DFT results

Compound  Symmetry  Functional  Result
PbAg2Se2  P-3m1  DFT-PBEsol  stiffness matrix element C44 21.31 GPa; Poisson's ratio (Voigt–Reuss–Hill average) 0.365; longitudinal wave velocity of the polycrystalline aggregate 3.263 km s⁻¹; aggregate shear-wave velocity V<sub>S</sub> 1.506 km s⁻¹; Debye temperature from elastic constants 176.0 K
Ag2HgGeTe4  I-4  DFT-PBEsol  stiffness matrix element C44 20.51 GPa; Poisson's ratio (Voigt–Reuss–Hill average) 0.359; longitudinal wave velocity of the polycrystalline aggregate 3.164 km s⁻¹; aggregate shear-wave velocity V<sub>S</sub> 1.482 km s⁻¹; Debye temperature from elastic constants 157.7 K
CuHfY  P4/nmm, No. 129  DFT-PBEsol  stiffness matrix element C44 31.97 GPa; Poisson's ratio (Voigt–Reuss–Hill average) 0.317; longitudinal wave velocity of the polycrystalline aggregate 3.904 km s⁻¹; aggregate shear-wave velocity V<sub>S</sub> 2.019 km s⁻¹; Debye temperature from elastic constants 242.2 K
InPd<sub>2</sub>Au<sub>3</sub>  P-6m2, No. 187  PET-OMat-S (machine-learned potential)  stiffness matrix element C44 37.54 GPa; Poisson's ratio (Voigt–Reuss–Hill average) 0.413; longitudinal wave velocity of the polycrystalline aggregate 3.245 km s⁻¹; aggregate shear-wave velocity V<sub>S</sub> 1.252 km s⁻¹; Debye temperature from elastic constants 161.8 K
MgBa<sub>2</sub>O<sub>2</sub>I<sub>2</sub>  I4/mmm, No. 139  SevenNet-0 (machine-learned potential)  stiffness matrix element C44 1.66 GPa; Poisson's ratio (Voigt–Reuss–Hill average) 0.236; longitudinal wave velocity of the polycrystalline aggregate 2.342 km s⁻¹; aggregate shear-wave velocity V<sub>S</sub> 1.377 km s⁻¹; Debye temperature from elastic constants 149.1 K
ZnZr<sub>3</sub>Hf<sub>2</sub>  P4/mmm, No. 123  PET-OMat-S (machine-learned potential)  stiffness matrix element C44 60.17 GPa; Poisson's ratio (Voigt–Reuss–Hill average) 0.310; longitudinal wave velocity of the polycrystalline aggregate 3.997 km s⁻¹; aggregate shear-wave velocity V<sub>S</sub> 2.097 km s⁻¹; Debye temperature from elastic constants 250.8 K
ordered Mg<sub>0.75</sub>Zn<sub>0.25</sub>Se  R-3m, No. 166  PET-MAD-S 1.6 (machine-learned potential)  stiffness matrix element C44 34.89 GPa; Poisson's ratio (Voigt–Reuss–Hill average) 0.272; longitudinal wave velocity of the polycrystalline aggregate 5.018 km s⁻¹; aggregate shear-wave velocity V<sub>S</sub> 2.810 km s⁻¹; Debye temperature from elastic constants 342.3 K
Pd<sub>7</sub>Co  I4/mmm, No. 139  MACE-MPA-0 (machine-learned potential)  stiffness matrix element C44 86.90 GPa; Poisson's ratio (Voigt–Reuss–Hill average) 0.334; longitudinal wave velocity of the polycrystalline aggregate 4.546 km s⁻¹; aggregate shear-wave velocity V<sub>S</sub> 2.270 km s⁻¹; Debye temperature from elastic constants 307.4 K
Ba2PtAl2  R-3m  MACE-MPA-0 (machine-learned potential)  stiffness matrix element C44 0.45 GPa; Poisson's ratio (Voigt–Reuss–Hill average) 0.297
Y<sub>4</sub>SbS<sub>3</sub>  I4/mmm, No. 139  PET-MAD-S 1.6 (machine-learned potential)  stiffness matrix element C44 27.63 GPa; Poisson's ratio (Voigt–Reuss–Hill average) 0.273; longitudinal wave velocity of the polycrystalline aggregate 5.261 km s⁻¹; aggregate shear-wave velocity V<sub>S</sub> 2.941 km s⁻¹; Debye temperature from elastic constants 340.6 K
Ti2VCu  P42/mmc  PET-MAD-S 1.6 (machine-learned potential)  stiffness matrix element C44 49.87 GPa; Poisson's ratio (Voigt–Reuss–Hill average) 0.295; longitudinal wave velocity of the polycrystalline aggregate 5.654 km s⁻¹; aggregate shear-wave velocity V<sub>S</sub> 3.049 km s⁻¹; Debye temperature from elastic constants 416.3 K
NaLuTe2  R-3m  PET-MAD-S 1.6 (machine-learned potential)  stiffness matrix element C44 18.32 GPa; ω<sub>max</sub>(Γ) of the simulation cell 149.2 cm⁻¹; Poisson's ratio (Voigt–Reuss–Hill average) 0.239; longitudinal wave velocity of the polycrystalline aggregate 3.138 km s⁻¹; aggregate shear-wave velocity V<sub>S</sub> 1.837 km s⁻¹; Debye temperature from elastic constants 194.8 K
AlZnHf<sub>4</sub>C<sub>2</sub>  P-6m2, No. 187  SevenNet-0 (machine-learned potential)  stiffness matrix element C44 48.91 GPa; Poisson's ratio (Voigt–Reuss–Hill average) 0.319; longitudinal wave velocity of the polycrystalline aggregate 4.335 km s⁻¹; aggregate shear-wave velocity V<sub>S</sub> 2.236 km s⁻¹; Debye temperature from elastic constants 291.1 K
GaZnHf<sub>4</sub>O<sub>2</sub>  P-6m2, No. 187  SevenNet-0 (machine-learned potential)  stiffness matrix element C44 89.38 GPa; Poisson's ratio (Voigt–Reuss–Hill average) 0.313; longitudinal wave velocity of the polycrystalline aggregate 4.629 km s⁻¹; aggregate shear-wave velocity V<sub>S</sub> 2.417 km s⁻¹; Debye temperature from elastic constants 323.1 K
AuLa<sub>2</sub>Si<sub>3</sub>  P-6m2, No. 187  PET-OMat-S (machine-learned potential)  stiffness matrix element C44 53.15 GPa; Poisson's ratio (Voigt–Reuss–Hill average) 0.293; longitudinal wave velocity of the polycrystalline aggregate 4.452 km s⁻¹; aggregate shear-wave velocity V<sub>S</sub> 2.409 km s⁻¹; Debye temperature from elastic constants 283.0 K
CoIr5  P4/mmm  MACE-MPA-0 (machine-learned potential)  stiffness matrix element C44 227.5 GPa; Poisson's ratio (Voigt–Reuss–Hill average) 0.265; longitudinal wave velocity of the polycrystalline aggregate 5.566 km s⁻¹; aggregate shear-wave velocity V<sub>S</sub> 3.150 km s⁻¹; Debye temperature from elastic constants 433.4 K